Calculated properties

Formula; Symmetry; Case; Method; Remark; Result
HMe-amd adsorbed on Co/Si-terminated CoSi2(110); -; HMe-amd: N,N'-dimethylacetamidine; rev-vdW-DF2; -; "zero-point energy change on adsorption 0.07 eV; net Bader charge on the adsorbate -1.22 e; work function change on adsorption (one adsorbate per 1.21 nm²) -0.96 eV; highest harmonic wavenumber of the adsorbate 3242 cm-1"
Co-for-Ti substitution at the coherent TiSi₂(C54)(001)/O-terminated SiO₂(α-quartz)(0001) interface; -; 0.59 nm² per solute atom, 1:1 coincidence of surface unit cells, 0.1° in-plane rotation, strain in SiO₂ of -2.9% and -3.4%, a-axis shortest and c-axis longest; RPBE; "not checked against measurements; an idealized interface, with no sites tried inside the SiO2"; segregation energy from a substitutional site in bulk TiSi2 (negative if bound) (most stable site) -0.96 eV
CH3CHOH adsorbed on Ir(111) precovered with 3.1 acac per nm²; -; 1.61 nm² cell, acac: acetylacetonate; RPBE//rev-vdW-DF2; "the same calculation in rev-vdW-DF2 missed its lab check on clean surfaces; the layer rearranges into a higher form than its reference, and a lower one may exist; the layer has a lower arrangement that the search missed; the search may have missed a lower arrangement of the layer"; formation energy (against CH4(g), H2O(g) and H2(g)) 3.65 eV
Br-substituted β-Si₃N₄(10-10) (3.0 N nm⁻² removed from the bare surface, 3 Br added per N removed); -; surface unit cell of 1.32 nm²; r²SCAN+rVV10; "a rebuilt layer, which a real surface needn't reach; from a provisional projection; this coverage is unstable against its neighbours, or a lower structure was missed"; "mean ICOHP of the intact back bonds to N before the modification (lifted surface Si bonded to 1 Br of the added atoms) -9.23 eV; mean ICOHP of the intact back bonds to N after the modification (lifted surface Si bonded to 1 Br of the added atoms) -7.46 eV"
ruthenium monosilicide; Pm-3m, No. 221; migration of the Br interstitial, via a kick-out step in which Br replaces a lattice Si atom; RPBE on rescaled r²SCAN geometries; "not checked against measurements; the small cell strains the interstitial, raising its energy; the small cell strains the saddle, raising its energy; the barrier differs much at the rougher settings that chose the path"; "migration barrier for diffusion in three dimensions (without zero-point energy) 0.98 eV; migration barrier for diffusion in three dimensions (with zero-point energy from r2SCAN) 0.97 eV"
NaCl-type Al₀.₆₇Sc₀.₃₃N with 8.33% Ca and 8.33% Ti substitution on the cation sublattice; -; zero external stress, random alloy modelled by one Al₂₄Sc₁₆Ti₄Ca₄N₄₈ SQS; HSE06 on r²SCAN+rVV10 geometries; not checked against measurements; "highest filled level relative to the wurtzite phase's (aligned at the anions) 0.89 eV; lowest empty level relative to the wurtzite phase's (aligned at the anions) -0.79 eV"
Ni2Al3; P-3m1; Os migration by the vacancy mechanism, on Al's site, paired with a vacancy of Al; optB86b-vdW on r²SCAN geometries; "not checked against measurements; activation energies built on it missed their lab check"; "migration barrier (within the (001) plane) 1.42 eV; upper bound on the migration barrier (in all three dimensions) 1.49 eV; top of the highest hop in which the guest moves (above the lowest guest-vacancy pair) 1.42 eV"
interstitial H in a-InGaZnO₄ at a reduced density of 4.75 g/cm³; -; Δμ = 0 relative to ½H₂, EF = CBM, sample 2 with 168 atoms; HSE06 (relaxed in HSE06); "a learned potential made the glass; the activation energy is too high, to judge by measurements"; lowest formation energy plus long-range migration barrier (charge +1) 0.68 eV
Si vacancy with added 4 H near the interface of pseudomorphic Si0.75Ge0.25 on Si(001); -; within Si₀.₇₅Ge₀.₂₅, 3.4 Å from interface no. 1; HSE; "one site in one model; not checked against measurements"; passivation reaction energy (negative if exothermic) exchanging atoms with H2 molecules (Fermi level at mid-gap of Si0.75Ge0.25) -2.65 eV
regular Si-Si bond with added 2 H near the interface of SiO₂ on Si₀.₇₅Ge₀.₂₅(001) strained to Si; -; within Si₀.₇₅Ge₀.₂₅, 1.5 Å from interface no. 1; HISS; "one site in one model; shallow levels aren't counted; includes a wider rearrangement of the stack; its depth differs with its charge"; stable charge across the gap of Si0.75Ge0.25 0.00 e
Ga-doped polar orthorhombic ZrO₂ (Pca2₁) with Ga on 6.25% of cation sites and charge-compensating vacancies on 1.56% of O sites; -; Zr₃₀Ga₂O₆₃ SQS supercell, one configuration, matched to the polar phase's (111) plane at 0% biaxial strain, own lowest-energy orientation; GGA-PBEsol; not checked against measurements; energy relative to the polar Pca21 film 0.0 meV per formula unit
Ru(10-11) slab with a single Mn-for-Ru substitution at 2.3 Å depth; -; -; rev-vdW-DF2; this method missed its lab check on pure metals; "substitution energy (Mn taken from a free Mn atom, Ru returned to solid Ru) -4.02 eV; segregation energy (from the like site 4.4 Å deep, negative if this site is favored) -0.14 eV"
ZrSiO4; I41/amd; La on Zr's site next to interstitial H, in its lowest form at each charge; HSE; "the pair may not be bound; not checked against measurements"; "change in formation energy at a hydrostatic volume change of -1.5% (charge -2, Fermi level at the valence band top) 435 meV; change in formation energy at a hydrostatic volume change of +1.5% (charge -2, Fermi level at the valence band top) -432 meV; change in formation energy at -2% biaxial strain in the (001) plane (charge -2, Fermi level at the valence band top) 705 meV; change in formation energy at +2% biaxial strain in the (001) plane (charge -2, Fermi level at the valence band top) -668 meV; change in formation energy at -1% strain under uniaxial stress along [100] in the most favourable orientation (charge -2, Fermi level at the valence band top) 148 meV; change in formation energy at +1% strain under uniaxial stress along [100] in the most favourable orientation (charge -2, Fermi level at the valence band top) -176 meV"
Si-substituted InSb (F-43m, 3.12% Si occupancy on the In site, 4.5×10²⁰ cm⁻³); -; regular array of uncharged dopant atoms, r2SCAN+rVV10-optimized cell of the undoped host, spin-orbit effects omitted; r²SCAN; not checked against measurements; number of free electrons per dopant 1
aqueous conversion of [Ba(C5H7O2)(H2O)7]⁺ (capped square antiprismatic, singlet, ligand bound by 2 carbonyl O) to [Ba(C5H7O2)(H2O)6]⁺ (dodecahedral, singlet, ligand bound by 2 carbonyl O); -; "balanced by liquid water; ligand, in any protonation state: acetylacetonate"; ωB97M-V/SMD//B3LYP-D4 with 12 explicit outer waters and a learned potential's vibrations; "not checked against measurements; unsure by about 10 kJ/mol"; standard Gibbs energy change at 25 °C 21.0 kJ/mol
Si–O bond cleavage by aqueous H₂F₃⁻ in the low-k organosilicate cluster model Si(CH₃)(OH)₂-OSiH₃; -; 3 extra explicit H2O, [etchant] = 1 M, associative pathway; LC-ωPBE-D3(BJ)/SMD//B3LYP-D4; this method missed its lab check; Gibbs energy of the product complex relative to the separated reactants (25 °C) 17.3 kJ/mol
zinc-blende-type ZnO alloyed with Li and Al at cation fractions of 4.17% and 4.17%, respectively; -; zero external stress, random alloy modelled by one Zn₄₄Li₂Al₂O₄₈ SQS; DFT-LDA; not checked against measurements; lattice constant a 4.474 Å
monoclinic zirconium dioxide; P2₁/c, No. 14; nearest-neighbor Y(Zr)–Al(Zr) pair, charge -1, spin 1/2, about C1 symmetry, nucleus: Zr with 7 O at 2.03 to 2.35 Å, 2.17 Å from the atom with the most spin; r²SCAN on HSE06 geometries; this charge is never the stable one; "quadrupole coupling eQVzz/h of ⁹¹Zr -36.2 MHz; net spin on the atom (in its Voronoi cell) -0.017 electrons"
the gas-phase reaction HfI4 + Si(OH)(CH3)(OSiH3)2 → Hf(OSi(CH3)(OSiH3)2)I3 + HI; -; "second reactant: a molecular model of a silanol beside a methyl; surface modeled: a low-k organosilicate"; r²SCAN-D4//ωB97X-D3(BJ); "not checked against measurements; another of the model's groups binds in the highest saddle, which may lie too low"; activation enthalpy at 298 K (from separated reactants, singlet path) -15.9 kJ/mol
the reaction WOCl4* → WOCl3* + Cl* on Si-terminated tetragonal WSi2(112) precovered with 7.2 H per nm²; -; 1.24 nm² cell; harmonic transition-state theory on r²SCAN+rVV10//rev-vdW-DF2; "the same calculation in rev-vdW-DF2 missed its lab check on clean surfaces' barriers; the layer rearranges into a higher form than its reference, and a lower one may exist; DFT didn't follow the whole path; may be too fast, as any rise to the separated fragments isn't counted"; "log10 of the forward rate constant in s⁻¹ (200 °C) 5.2; log10 of the forward rate constant in s⁻¹ (300 °C) 6.5; log10 of the forward rate constant in s⁻¹ (400 °C) 7.5"
interstitial carbon near the interface between Si₄O₅N₂ and Si(001); -; 0.7 Å into the Si from interface 2, bonded to 1 H + 3 Si at charge +2, bonded to 3 Si at charge -2; HSE; "one site in one model; one charge is only metastable; includes a wider rearrangement of the stack; its rebonding leaves an atom further out short of a bond; this method missed its lab check; includes rebonding"; "vertical level above valence band of Si (charge -1 to 0) 0.44 eV; relaxation energy after the vertical transition (charge -1 to 0) 0.84 eV; mass-weighted displacement ΔQ between the charge states (0/-1) 18.9 amu^½ Å"
α-cristobalite SiO₂(101) with a single-silanol density of 4.9 nm⁻²; -; "band of the O-H stretch of weakly hydrogen-bonded OH bonded to Si (the lower in wavenumber of 2 such; 4 modes per cell), 1.6 nm² supercell"; rev-vdW-DF2; not checked against measurements; infrared intensity (per cell, field normal to the surface) 68 km/mol
Rh in place of one Co atom 0.1 Å below the Co/Si-terminated CoSi(100) surface; -; -; rev-vdW-DF2; this method missed its lab check on pure metals; segregation energy (from the like site 4.3 Å deep, negative if this site is favored) -0.69 eV
second intermediate in the aqueous oxidation of the Ge-Si bond of GeH(OH)2-SiH3 (a cluster model of SiGe) by H2O2 with HF; -; "3 further explicit waters, etchant at 1 mol/L, its parts already together, multistep oxidation; at this point: with the bond broken and nothing in its place"; B3LYP-D4/C-PCM; -; Ge-Si distance (bond to the leaving group) 5.962 Å